ordered In₀.₂Al₀.₈As₀.₂P₀.₂Sb₀.₆ (space group Cm, no. 8) by DFT-HSE06 -> volume 26.9 Å³/atom
ordered Ga₀.₂₅In₀.₇₅Sb₀.₇₅As₀.₂₅ (space group Pm, no. 6) by MACE-MPA-0+D3(BJ) (machine-learned potential) -> volume 31.7 Å³/atom
Pb8Mg2TeS5Se4 (space group Amm2) by DFT-PBEsol -> volume 26.3 Å³/atom
Mg₂NbSb₃ (space group Cmcm, no. 63) by DFT (LDA) -> volume 23.4 Å³/atom